Compound & Space group & Case & Theory & Remark & Result \\
\hline
Hg2ZnTe3 & Cc & Dy replacing Hg (Dy_{Hg}), 4a site at (0, 0.08, 0) & hybrid DFT (HSE06) & 4f levels left out & (1+/0) thermodynamic transition level above the valence band edge 0.66 eV; (1+/0) thermodynamic transition level below the conduction band edge 0.00 eV \\
monoclinic HfO2 & P21/c & Sc on Hf's site next to interstitial Li & hybrid DFT (HSE06) & some electrons of Sc_Hf–Li_i(-1) may be the host's own & (0/1-) thermodynamic transition level above the valence band edge 5.65 eV; (0/1-) thermodynamic transition level below the conduction band edge 0.04 eV \\